- Gd3PdAg2Al3 (P-62m): r2SCAN maximum on-site magnetic moment 7.23 Bohr magnetons, magnetic polarization J 1.44 T, absolute spin polarisation at the Fermi level 3 %, energy by which FM order is favored over the best competing order 39 meV per magnetic atom